DFT results

CaCoTeO5 [C2/c], (110) surface, 10.1 Å film; DFT-HSE06; magnetization M 0.38 μB/atom
Ru-Rh-Co compound RuRhCo3 [Cm, no. 8]; DFT-PBEsol; magnetization M 0.60 μB/atom
AgCuF3 (silver copper fluoride) [Pnma, no. 62], (001) surface plane, 8.3 Å thick layer; DFT-HSE06 (remark: doubtful); magnetization M 0.20 μB/atom
Rb2Ni3S4 (rubidium nickel sulfide) [Fmmm, no. 69], (110) surface plane, 7.5 Å thick layer; DFT-r2SCAN; magnetization M 0.15 μB/atom